{"compound": "SmAgTe2", "space_group": "R-3m", "method": "DFT-PBEsol", "net magnetization [Bohr magnetons per atom]": 1.3}
{"compound": "FePt2Zn", "space_group": "P4/mmm", "method": "SOGGA", "net magnetization [Bohr magnetons per atom]": 0.9}
{"compound": "ZrMnPt2", "space_group": "I-4m2", "system": "spins 120° spiral", "method": "DFT (LDA)", "net magnetization [Bohr magnetons per atom]": 0.0}
{"compound": "CoIrF6", "space_group": "R-3", "method": "DFT-r2SCAN", "net magnetization [Bohr magnetons per atom]": 0.5}